{"formula": "LiBi4Nb3O14", "sg": "C2/c", "case": "neutral O-site vacancy (V_{O}) (site 3 of 7), 44 atoms per supercell, pure elements as reference", "xc": "r2SCAN+rVV10", "formation energy [eV]": 4.7}
{"formula": "χ-WCo3", "case": "Al incorporated on the Co sublattice (Al_{Co}), 1 of 18 replaced", "xc": "r2SCAN+rVV10", "remark": "doubtful: it includes the strain energy of another functional's geometry", "substitution energy [eV]": -0.2}
{"formula": "Ge11Si", "sg": "C2", "case": "As substituting for Si, 1 in 4", "xc": "DFT (LDA)", "remark": "doubtful: it includes the strain energy of another functional's geometry", "substitution energy [eV]": 0.4}
{"formula": "BaCdO2", "sg": "Pnma", "xc": "r2SCAN-L", "calculated smallest direct gap [eV]": 1.327}